DFT results

gas-phase ion-pair formation e⁻ + GaBr3(PMe3) → GaBr2(PMe3)⁺ + Br⁻ + e⁻ by PBE0-D3(BJ)//ωB97X-D3(BJ) (remark: not checked against measurements) => 0 K thermochemical threshold energy 6.48 eV
fragmentation of an isolated Rh(CO)(N2) molecule into Rh(N2)⁻ and CO upon electron attachment by PBE0-D3(BJ)//ωB97X-D3(BJ) (remark: not checked against measurements) => 0 K thermochemical threshold energy 1.31 eV